Li2MgSiO4 (space group Pc), neutral O vacancy by r2SCAN => net magnetic moment of the vacancy supercell relative to the pristine supercell 0.00 Bohr magnetons
Mg5TeSe4 (space group I-4m2, #119), start: r²SCAN by G₀W₀@r2SCAN => smallest direct energy gap from single-shot GW with r²SCAN orbitals and eigenvalues 3.86 eV, E_g,dir − E_g (G0W0 on r2SCAN) 0.17 eV
Sr3Er2O5Br2 (space group I4/mmm) by r2SCAN (remark: 4f moments left out) => magnetic moment per atom 0.00 μB per atom
Y4As3 (space group I-43d, #220) by revTPSS => ρ 5.94 g/cm3, D(E_F) 0.96 per eV per atom
(013) Rb2CrO4 surface (space group Pnma, #62), treated as non-magnetic by r2SCAN+rVV10 => E_surf 0.41 J m-2
rhombohedral BiAlO3 (space group R3c), interstitial Ag by the study of a defect (r2SCAN, against HSE06's band edges) => formation energy of the defect with the Fermi level at mid-gap, under growth conditions that favour it 5.13 eV, ΔE_f of the interstitial (E_F at mid-gap, μ of the pure element) 5.13 eV
Sr12Al14O33 (space group I-4), N on O's site by the study of a defect (r2SCAN, against HSE06's band edges) => formation energy of the defect with the Fermi level at mid-gap, under growth conditions that favour it 0.98 eV
GaAl2P3 (space group Cc, #9), start: r²SCAN by G₀W₀@r2SCAN => smallest direct energy gap from single-shot GW with r²SCAN orbitals and eigenvalues 2.94 eV, E_g,dir − E_g (G0W0 on r2SCAN) 0.34 eV